First-principles data

[B2GP-PLYP-D3(BJ)//ωB97X-D3(BJ)] gaseous MoCpH2, name: (cyclopentadienyl)dihydridomolybdenum: electronic energy difference E(doublet) − E(quartet) = 0.12 eV